Simulation summary

Pr$_{3}$KC$_{2}$Te$_{3}$ [No. 20] was studied in r2SCAN+rVV10 (remark: 4f moments left out), where its net magnetization equals 0.0 μ_B/atom.
Ni$_{2}$Ge [No. 189] was studied in GGA-PBEsol, where its net magnetization equals 0.0 μ_B/atom.
In$_{2}$CaO$_{4}$ [No. 227] was studied in GGA-PBEsol, where its net magnetization equals 0.0 μ_B/atom.
Ti$_{2}$TaNb$_{2}$O$_{19}$P$_{3}$ [No. 13] was studied in r²SCAN, where its net magnetization equals 0.0 μ_B/atom.
W$_{7}$N$_{8}$ [No. 194] was studied in r²SCAN, where its net magnetization equals 0.0 μ_B/atom.
Li4Mo3S5 [P-1] was studied in r²SCAN, where its net magnetization equals 0.0 μ_B/atom.
Ti$_{8}$C$_{4}$H [No. 166] was studied in r²SCAN, where its net magnetization equals 0.0 μ_B/atom.
HgAuW$_{2}$Nb$_{4}$ [No. 51] was studied in r²SCAN, where its net magnetization equals 0.0 μ_B/atom.
ordered Zr$_{0.2}$Ti$_{0.8}$N [No. 87] was studied in r²SCAN, where its net magnetization equals 0.0 μ_B/atom.
Within r2SCAN+rVV10, SnMgF$_{6}$ [No. 163] is found to have a net magnetization of 0.0 μ_B/atom.
Li7SrCo10Al12 [Amm2] was studied in r²SCAN, where its net magnetization equals 0.0 μ_B/atom.
Within r2SCAN+rVV10, YNaTe$_{2}$ [No. 166] is found to have a net magnetization of 0.0 μ_B/atom.
AuPt$_{4}$Cs$_{7}$Br$_{8}$Cl$_{16}$ [No. 35] was studied in HSEsol, where its net magnetization equals 0.0 μ_B/atom.
Ti$_{9}$CsB$_{12}$Sb$_{6}$ [No. 162] was studied in r2SCAN+rVV10, where its net magnetization equals 0.0 μ_B/atom.
Within r2SCAN+rVV10, RuGaO$_{4}$ [No. 14] is found to have a net magnetization of 0.0 μ_B/atom.
Within r2SCAN+rVV10, AlLa$_{3}$Sb$_{5}$ [No. 193] is found to have a net magnetization of 0.0 μ_B/atom.
Within r2SCAN+rVV10, BiNa$_{2}$ [No. 71] is found to have a net magnetization of 0.0 μ_B/atom.
Within r2SCAN+rVV10, Pa$_{2}$Sr$_{2}$O$_{7}$ [No. 227] is found to have a net magnetization of 0.0 μ_B/atom.
Within r2SCAN+rVV10, KBa3(CN2)(N3)F4 [Cmme] is found to have a net magnetization of 0.0 μ_B/atom.
PtSn3O8 [Pmn21] was studied in r2SCAN+rVV10, where its net magnetization equals 0.0 μ_B/atom.
Mg$_{6}$GeO$_{8}$ [No. 65] was studied in HSE06, where its net magnetization equals 0.0 μ_B/atom.
Ti$_{32}$PtBa$_{7}$O$_{72}$ [No. 38] was studied in r²SCAN, where its net magnetization equals 0.0 μ_B/atom.
Within r²SCAN, Al$_{5}$Re$_{2}$Li [No. 123] is found to have a net magnetization of 0.0 μ_B/atom.
Within r²SCAN, ZnTi3N2 [P63/mmc] is found to have a net magnetization of 0.0 μ_B/atom.